Calculated properties

LAK on r²SCAN geometries run on amorphous InGaZnO4 (cooled at 3 K/ps), O atom (bonded to 2 In, 1 Ga and 1 Zn; 3.69 Å from the defect) at an O vacancy (charge +2; the missing O was bonded to 3 In; nearest metals In at 1.9 Å, In at 2.3 Å, In at 2.3 Å, Ga at 3.0 Å and Ga at 3.5 Å) (remark: such values missed their lab check; a learned potential made the glass) finished: C_Q(¹⁷O) = 2.13 MHz